Calculated properties

ScPt<sub>5</sub>Al<sub>2</sub> (I4/mmm, tetragonal)
functional: LDA
D(E) averaged from about 0.2 eV below to about 0.2 eV above E<sub>F</sub>: 0.206 states/eV per atom

TaAu5 (P4/mmm)
functional: WC
D(E) averaged from about 0.2 eV below to about 0.2 eV above E<sub>F</sub>: 0.460 states/eV per atom

Cu<sub>2</sub>Ag<sub>3</sub> (Immm, orthorhombic), lattice fixed to that of Au<sub>2</sub>Ag<sub>3</sub>
functional: LDA
D(E) averaged from about 0.2 eV below to about 0.2 eV above E<sub>F</sub>: 0.279 states/eV per atom

TaRuCoMg (F-43m, cubic), lattice fixed to that of TaRuCoZn
functional: PBEsol
D(E) averaged from about 0.2 eV below to about 0.2 eV above E<sub>F</sub>: 0.173 states/eV per atom
Fermi velocity averaged over the Fermi surface: 3.981 10⁵ m/s
maximum local spin moment: 0.000 μ_B
orientationally averaged unscreened plasma frequency: 2.155 eV

InRhPdZn (F-43m, cubic)
functional: PBEsol
D(E) averaged from about 0.2 eV below to about 0.2 eV above E<sub>F</sub>: 0.491 states/eV per atom
Fermi velocity averaged over the Fermi surface: 5.334 10⁵ m/s

CuGeAsTe (R3m, rhombohedral)
functional: PBEsol
D(E) averaged from about 0.2 eV below to about 0.2 eV above E<sub>F</sub>: 0.287 states/eV per atom
Fermi velocity averaged over the Fermi surface: 4.595 10⁵ m/s
Hill shear modulus: 18.76 GPa
VRH-averaged elastic modulus E: 51.31 GPa
stiffness matrix element C11: 86.08 GPa
stiffness matrix element C12: 61.39 GPa

TiNiPd2 (P4/mmm), at 9 GPa
functional: r2SCAN
D(E) averaged from about 0.2 eV below to about 0.2 eV above E<sub>F</sub>: 0.398 states/eV per atom
Fermi velocity averaged over the Fermi surface: 2.441 10⁵ m/s

CePt<sub>5</sub> (P6/mmm, hexagonal)
functional: PBEsol
remark: doubtful
D(E) averaged from about 0.2 eV below to about 0.2 eV above E<sub>F</sub>: 1.621 states/eV per atom

V3Pd4 (P6/mmm)
functional: PBEsol
D(E) averaged from about 0.2 eV below to about 0.2 eV above E<sub>F</sub>: 0.830 states/eV per atom

PdTe<sub>5</sub> (P2/m, monoclinic), +5.4% [100]/[010] shear strain
functional: PBEsol
D(E) averaged from about 0.2 eV below to about 0.2 eV above E<sub>F</sub>: 0.419 states/eV per atom
energy difference ΔE with respect to the unstrained lattice: 9.128 meV atom⁻¹
shearing stress: 1.872 GPa

Cu3S2 (R32)
functional: HSE03
remark: doubtful: the average over energy may be far from the value at the Fermi level itself, and can even change the other way
D(E) averaged from about 0.2 eV below to about 0.2 eV above E<sub>F</sub>: 0.857 states/eV per atom

Ag<sub>2</sub>HgSiSe<sub>3</sub>Te (Cm, monoclinic), (001)-plane biaxial strain: +0.75%
functional: PBEsol
D(E) averaged from about 0.2 eV below to about 0.2 eV above E<sub>F</sub>: 0.067 states/eV per atom
energy difference ΔE with respect to the unstrained lattice: 0.374 meV atom⁻¹
average of the two in-plane principal stresses (tension taken as positive): 0.301 GPa

La4Ag3Zn (P4/mmm)
functional: optB88-vdW
D(E) averaged from about 0.2 eV below to about 0.2 eV above E<sub>F</sub>: 1.071 states/eV per atom

MgAg<sub>2</sub>Al<sub>2</sub> (C2/m, monoclinic), +3.6% equibiaxial strain in (001), other strain components zero
functional: r2SCAN+SOC
D(E) averaged from about 0.2 eV below to about 0.2 eV above E<sub>F</sub>: 0.233 states/eV per atom
average of the two in-plane principal stresses (tension taken as positive): 6.553 GPa

VAu<sub>4</sub> (I4/mmm, tetragonal), (001)-plane biaxial strain: +1.5%
functional: LDA
D(E) averaged from about 0.2 eV below to about 0.2 eV above E<sub>F</sub>: 0.626 states/eV per atom
energy difference ΔE with respect to the unstrained lattice: 2.863 meV atom⁻¹
average of the two in-plane principal stresses (tension taken as positive): 2.196 GPa

La<sub>3</sub>P<sub>2</sub>S (Immm, orthorhombic)
functional: WC
D(E) averaged from about 0.2 eV below to about 0.2 eV above E<sub>F</sub>: 0.289 states/eV per atom

Mn<sub>2</sub>CoGa (P4mm, tetragonal), lattice fixed to that of Mn<sub>2</sub>CoAl
functional: AM05
remark: doubtful
D(E) averaged from about 0.2 eV below to about 0.2 eV above E<sub>F</sub>: 0.475 states/eV per atom
Fermi velocity averaged over the Fermi surface: 1.899 10⁵ m/s
spin polarization near the Fermi level: 71.35 %
maximum local spin moment: 2.196 μ_B

Sc<sub>2</sub>CoIn (P4/mmm, tetragonal), (100)-plane biaxial strain: -1.5%
functional: WC
D(E) averaged from about 0.2 eV below to about 0.2 eV above E<sub>F</sub>: 0.496 states/eV per atom
Fermi velocity averaged over the Fermi surface: 4.169 10⁵ m/s
spin polarization near the Fermi level: 13.98 %
maximum local spin moment: 0.921 μ_B

Sc<sub>2</sub>PBi (P6<sub>3</sub>/mmc, hexagonal), +1.5% equibiaxial strain in (11-20), other strain components zero
functional: PBEsol
D(E) averaged from about 0.2 eV below to about 0.2 eV above E<sub>F</sub>: 0.687 states/eV per atom
energy difference ΔE with respect to the unstrained lattice: 5.254 meV atom⁻¹
average of the two in-plane principal stresses (tension taken as positive): 2.481 GPa

W<sub>4</sub>GaC<sub>2</sub>As (P-6m2, hexagonal)
functional: optB88-vdW
D(E) averaged from about 0.2 eV below to about 0.2 eV above E<sub>F</sub>: 0.565 states/eV per atom

YPd3Al2 (P6/mmm)
functional: optB88-vdW
D(E) averaged from about 0.2 eV below to about 0.2 eV above E<sub>F</sub>: 0.532 states/eV per atom

TiVSi (P4/nmm), +2% uniaxial strain along [100], other dimensions held
functional: AM05
D(E) averaged from about 0.2 eV below to about 0.2 eV above E<sub>F</sub>: 0.540 states/eV per atom
energy difference ΔE with respect to the unstrained lattice: 3.142 meV atom⁻¹
uniaxial stress (tension positive): 3.648 GPa

ZrNiSi (C2/m, monoclinic)
functional: LDA
D(E) averaged from about 0.2 eV below to about 0.2 eV above E<sub>F</sub>: 0.714 states/eV per atom

Hf<sub>2</sub>RuRh (Fm-3m, cubic), lattice fixed to that of Ti<sub>2</sub>RuRh
functional: r2SCAN
D(E) averaged from about 0.2 eV below to about 0.2 eV above E<sub>F</sub>: 0.591 states/eV per atom
Fermi velocity averaged over the Fermi surface: 4.992 10⁵ m/s
orientationally averaged unscreened plasma frequency: 6.061 eV
product of resistivity and electron mean free path, averaged over directions: 8.178 10⁻¹⁶ Ω m²